Compound; Case; Method; Length of the new C-Hf bond in the product [Å]
m-HfO₂(1̄11) surface, adsorbate-free; "reaction AlMe2* → AlMe* + Me* (further dissociation; following AlMe3 → AlMe2* + Me*; the grafted Al is bonded to two O of the surface), cell area 1.31 nm²"; r2SCAN+rVV10; 2.38